Calculated properties

Within DFT-PBE, Hg2Si5O12 in P-4, tetragonal is found to have a crystallographic density Dx of 1.96 g/cm^3, an energy above the lowest-energy combination of other phases of 45 meV per atom and an atomization energy per atom of 5.41 eV atom⁻¹.

Mn3VTi in P4/nmm, tetragonal was studied in DFT-r2SCAN, where its magnetization M equals 0.0 μB per atom.

Within r²SCAN+rVV10, AlNaKF5 in P4/mmm, tetragonal is found to have a ΔEf of -3.5 eV atom⁻¹.

FeNaPO5 in P1, triclinic was studied in r²SCAN+U, where its ΔEf equals -2.1 eV atom⁻¹.

Within AFQMC on the volume (against r²SCAN+rVV10), Zn(BF4)2 in P-3 is found to have an AFQMC volume correction of 5.3 %.

Within r²SCAN+rVV10, CoLi2S2 in P42/nmc, tetragonal is found to have a ΔEf of -1.0 eV atom⁻¹.

RhK4O4 in I4/m, tetragonal was studied in DFT-r2SCAN, where its magnetization M equals 0.0 μB per atom.

LiMnWCl6 in C2 was studied in r²SCAN+U, where its ΔEf equals -1.5 eV atom⁻¹.

Within rev-vdW-DF2, cesium magnesium iodide in I4/mcm, tetragonal (remark: the crystal is unstable) is found to have a reaction energy for release of solid iodine of 1.52 eV per I atom.

yttrium hydroxide in P63/m, hexagonal was studied in DFT-PBE, where its crystallographic density Dx equals 3.74 g/cm^3, its energy above the lowest-energy combination of other phases equals 23 meV per atom and its atomization energy per atom equals 4.85 eV atom⁻¹. In the lab, it shows a density of 3.81 g/cm³ (hexagonal).

Th2BaSeS4 in I4/mcm, tetragonal was studied in HSE06+D3, where its ΔEf equals -2.3 eV atom⁻¹.

Within DFT-r2SCAN, VO2 in Pbcn (no spin) is found to have a crystallographic density Dx of 4.82 g/cm^3, an atomization energy per atom of 5.98 eV atom⁻¹ and a total DOS at the Fermi energy of 0.879 per eV per atom. Measurements on VO2 (monoclinic, P21/c) find a cohesive energy of 5.9241 eV per atom (0 K). Measurements on VO2 (P21/c) find a density of 4.65 g/cm³ (specific gravity).